Computed values

[DFT (r2SCAN)] rhombohedral Fe₈Al₃ in R-3m, #166: volume increase of the magnetic state relative to the nonmagnetic state = 11.81 %, magnetic deformation ΣM = 2.30 %